r2SCAN+rVV10 gives the reaction OH* → O* + H* (ligand's decomposition on a metal; following H2O → OH* + H) on clean Ta(110) (cell cross-section 1.23 nm² parallel to the surface) (remark: not checked against measurements) an energy of reaction of -1.66 eV. TASK predicts that C at an interstitial site near the interface between (1-100)-oriented 4H-SiC and its SiO$_2$ overlayer (d = 2.4 Å into 4H-SiC (interface 1), q = +2: 1 C + 2 Si bonded, q = -2: 1 C + 3 Si bonded) (remark: one site in one model; the defect moves or rebonds away from this site; its depth differs with its charge; the same calculation in HSE06 missed its lab check) has a defect level (+1/0) above E$_V$ of 4H-SiC of 1.23 eV and a defect level (0/-1) above E$_V$ of 4H-SiC of 2.10 eV.